Computed values

| compound | functional | remark | result |
|---|---|---|---|
| the Σ9 (114)[1-10] symmetric tilt grain boundary in bcc W | PBEsol | the same calculation in r2SCAN missed its lab check | interfacial energy of the grain boundary 2.543 J m-2 |
| asymmetric 21.8° grain boundary (1 -5 3)/(1 -17 5) (Σ21) in fcc Cu | r²SCAN | not checked against measurements | specific grain boundary energy 0.79 J m-2 |